Formula & Space group & System & Functional & Volume [Å³/atom] \\
\hline
Mn$_{2}$WSi & Fm$\bar{3}$m & - & DFT-LDA & 12 \\
Zn$_{2}$MgSeTe$_{2}$ & Imm2 & - & PET-OMat-S (machine-learned potential) & 29 \\
Zn$_{3}$PbTeSSe$_{2}$ & Cm & - & r2SCAN meta-GGA & 26 \\
ordered In$_{0.8}$Al$_{0.2}$N & R3m & -4.5% [1$\bar{1}$00] uniaxial strain & r2SCAN meta-GGA & 14 \\
Sc$_{2}$Te & I4/mmm & biaxially strained by +3% in the (001) plane & r2SCAN meta-GGA & 23 \\
Hf$_{2}$N$_{2}$Te & Immm & - & MACE-MPA-0+D3(BJ) (machine-learned potential) & 18 \\
Ag3Al & P63/mmc & - & EAM (force field) & 17 \\
Ta$_{2}$TiSi$_{2}$C$_{5}$ & P3m1 & - & r2SCAN meta-GGA & 12 \\
SrZn2Al2 & P4/mmm & - & WC & 20 \\
ordered Al$_{1.5}$In$_{0.5}$SSe$_{2}$ & P1 & - & DFT (PBEsol) & 25 \\
NaSbSe2 & R-3m & +1.5% biaxial strain in the (11-20) plane & DFT-LDA & 25 \\
AuNa$_{3}$Se$_{2}$ & R$\bar{3}$c & - & r2SCAN meta-GGA & 26 \\